## BaMg2Cl6 (space group P-31m, trigonal)
r2SCAN results
net magnetization: 0.0 μB/atom

## Ag30Cu4Te3I32 (space group P2, monoclinic)
r²SCAN+rVV10 results
average volume per atom: 34 Å³ per atom

## Cs4SnSe4 (space group Pnma, orthorhombic)
the study of doping limits (r²SCAN, against HSE06's band edges) results
p-type pinning energy relative to the VBM: 0.52 eV
E_CBM − E_pin for n-type doping: -0.12 eV
larger of the n-type and p-type doping limits: 0.52 eV

## MgWO4(110) (space group P-43m, cubic)
r2SCAN results
E_surf: 0.8 J m⁻²

## Zr2Fe2GeSi(021) (space group Pmc2_1, orthorhombic)
r2SCAN results
E_surf: 2.2 J m⁻²

## Ba4CuTi3O12 (space group C2/m)
r²SCAN+U results
remark: the magnetic order is undecided
net magnetization: 0.1 μB/atom

## Ag2MgI4 (space group I-4, tetragonal)
HSE06 results
computed band gap E_g: 3.5 eV

## Ni2P (space group P-62m)
r2SCAN results
rigidity modulus: 43 GPa
tensile modulus: 120 GPa

## Ba8Hf6O19(O2) (space group P1, triclinic)
r2SCAN results
ΔH_f: -3.4 eV atom⁻¹

## Sr2Sc2O5 (space group C2/m, monoclinic)
HSE06 results
computed minimum vertical gap between the valence and conduction bands: 5.29 eV
bandgap calculated with spin–orbit coupling (SOC): 5.26 eV

## Ni3GeSi5 (space group P3m1, trigonal)
r2SCAN results
ρ: 5.34 g/cc
E_compound − E_competing phases: 44 meV per atom
cohesive energy E_c: 4.86 eV atom⁻¹
Fermi-level density of states: 0.28 per eV per atom

## Ca14Ti13H4O38 (space group Pm)
r²SCAN+U results
ρ: 3.79 g/cc
E_compound − E_competing phases: 28 meV per atom

## NaInTe2 (space group I-42d, tetragonal)
r²SCAN+rVV10 results
net magnetization: 0.0 μB/atom

## YRhO3(100) (space group Pnma, orthorhombic)
r2SCAN results
E_surf: 1.9 J m⁻²

## Li2MnSnO4 (space group P4_122, tetragonal)
r²SCAN+U results
average volume per atom: 10 Å³ per atom

## GdLuO3 (space group R-3, rhombohedral)
r2SCAN results
maximum atomic magnetic moment μ_max: 6.84 μ_B
magnetization: 0.00 T
min(E_non-FM) − E_FM: -3 meV per magnetic atom